Calculated properties

Calculations on V3Pd6Pt2 in P-1 with DFT (r2SCAN) yield a states at the Fermi level of 0.87 per eV per atom. With r²SCAN+rVV10, we obtain for Sr2AgAuBi2 in P3m1 a states at the Fermi level of 0.033 per eV per atom. Calculations on Sc2PtB6 in Pbam with DFT (r2SCAN) yield a states at the Fermi level of 0.26 per eV per atom. Calculations on SrSc2Pt9 in R-3m with DFT (r2SCAN) yield a states at the Fermi level of 0.80 per eV per atom.